Calculated properties

cubic Y2Ni6B (1 1 1) (space group Fm-3m), slab thickness = 8.9 Å | r2SCAN+rVV10 | work function Φ 3.71 eV
ZrCoGe (space group Pnma), (100) surface, 13.0 Å film | r2SCAN+rVV10 | work function Φ 4.77 eV
tetragonal SrRhAuGa2 (1 1 0) (space group P4/nmm), slab thickness = 4.4 Å | r2SCAN+D3(BJ)-ATM | work function Φ 3.87 eV
orthorhombic Ru2Ni3Al5 (1 0 0) (space group Cmmm), slab thickness = 8.1 Å | HISS | work function Φ 4.77 eV
Sc3Ta2NbC6, slab cut parallel to the (010) plane, film thickness ca. 14 Å, Miller–Bravais indices {11-20} in the hexagonal parent, Zr substitution at the outermost Sc positions | DFT (PBEsol) | work function Φ 3.89 eV
Nb5Cr4Al (space group P4/mmm), (101) surface, 12.2 Å film | HISS | work function Φ 4.04 eV
tetragonal TaIrZn2 (1 0 0) (space group I-4m2), slab thickness = 8.3 Å | r2SCAN+D3(BJ)+SOC | work function Φ 4.73 eV
MnPt7Si2 (space group I4/mmm), (100) surface, 5.9 Å film | DFT (PBEsol) (remark: not the ground state) | work function Φ 5.15 eV
monoclinic V5Pd7 (1 0 0) (space group C2/m), slab thickness = 12.2 Å | HSE06 hybrid DFT (remark: doubtful: the cells may be in different spin or electronic states, so their differences needn't come from the stated change) | work function Φ 4.35 eV
tetragonal Pt5NiCu4 (1 1 0) (space group P4/mmm), slab thickness = 3.8 Å | HSE06 hybrid DFT (remark: doubtful) | work function Φ 5.24 eV
tetragonal La4YSe5 (1 1 0) (space group I4/mmm), slab thickness = 8.9 Å | HSE06 hybrid DFT | work function Φ 2.20 eV
monoclinic Sc5TiAs6 (0 1 0) (space group C2/m), slab thickness = 5.7 Å | r2SCAN+SOC | work function Φ 3.81 eV
rhombohedral Mn2Fe2Co (10-11) (space group R-3m), slab thickness = 6.3 Å | r2SCAN meta-GGA (remark: doubtful) | work function Φ 4.21 eV
VW, slab cut parallel to the (100) plane, ≈8 Å thick, V → Ta substitution at the outermost V sites | r2SCAN meta-GGA | work function Φ 4.07 eV
hexagonal Zr3CoAl3Sn2 (10-10) (space group P-62m), slab thickness = 12.1 Å | HSEsol | work function Φ 3.83 eV
tetragonal Fe2Ir3Zn (1 1 0) (space group P4/mmm), slab thickness = 3.8 Å | DFT-LDA | work function Φ 4.89 eV